[the study of a defect in HSE06 (with r²SCAN's lattice and size correction)] Na3ErV2O8 (P21/c), point defect Mg_Na (remark: 4f levels left out): HSE06 donor ionization energy = 1.24 eV, HSE06 ionization energy of the deepest defect level, measured from the nearer band edge = 1.24 eV
[r2SCAN] (01-18)-oriented Ti3WC4 surface (R-3m): hydrogen adsorption energy calculated with the r²SCAN functional = -0.27 eV, nitrogen adsorption energy calculated with the r²SCAN functional = 0.09 eV, difference in adsorption energies (H minus N) at the r²SCAN level = -0.363 eV
[HSE06] Cu2MgSiTeSe3 (Pmn21): calculated E_g = 1.84 eV
[r2SCAN] (001)-oriented YPd2In2 surface (P21/m): surface energy γ = 1.06 J/m2
[the study of adsorption in HSE06+D4 (starting from r²SCAN's structures)] (01-12)-oriented Ba3W2O9 surface (R-3c): OH adsorption energy (HSE06+D4) = 2.02 eV
[r²SCAN+U] Ca5V3O12 (Pnma): formation energy per atom = -3.03 eV per atom
[r2SCAN] La2Ir2In (C2/c), (101) surface: work function = 3.23 eV
[an optimally tuned hybrid (PBE-based, with a spin-orbit correction)] MgSiAsP (I212121): calculated direct–fundamental bandgap difference (optimally tuned hybrid functional) = 0.00 eV
[r²SCAN+rVV10] InRe4C14O14I3 (P-1), (001) surface (remark: perhaps lowered by a distortion): surface energy γ = 0.06 J/m2
[a learned potential, on slabs that it relaxed and DFT didn't] Ni2GaO4 (Fd-3m): weighted surface energy ⟨γ⟩ from the Wulff construction (slabs optimised with an ML potential, not with DFT) = 1.495 J/m2, fractional contribution of the dominant facet family to the Wulff surface area, using MLFF-relaxed rather than DFT-relaxed slabs = 77 %, equilibrium morphology flatness from MLFF-optimised slabs without DFT re-optimisation = 1, equilibrium morphology elongation (slabs optimised with an ML potential, not with DFT) = 1, sphericity Ψ of the Wulff construction from slabs optimized with a machine-learned interatomic potential and not with DFT = 0.93
[r²SCAN+rVV10] Ca3N2 (C2/m): volumetric mass density = 2.91 g/cm³, formation energy ΔE_cp relative to the most competing phases = 30 meV atom⁻¹, cohesive energy of the solid = 4.22 eV per atom [measured: Ca3N2 (cubic, Ia-3): density 2.63 g/cm³ (X-ray)]
[G0W0@r²SCAN] Ga2AlAsSe3 (Cm): calculated E_g^QP (G₀W₀) = 1.77 eV
[HSE06+D3] Ba2W2N5 (C2/m): largest atomic magnetic moment = 0.11 μB, net magnetization = 0.00 T
[r2SCAN] Y6MgFe2 (Immm): volumetric mass density = 4.60 g/cm³, formation energy ΔE_cp relative to the most competing phases = 58 meV atom⁻¹, cohesive energy of the solid = 3.95 eV per atom, total DOS at the Fermi energy = 0.98 per eV per atom
[r2SCAN] Mg8ZnIr7F48 (R-3): bulk modulus K = 31 GPa
[r²SCAN+rVV10, without spin-orbit coupling, over all directions] GaSiO3 (P-31m): effective mass of electrons = 0.43 m_e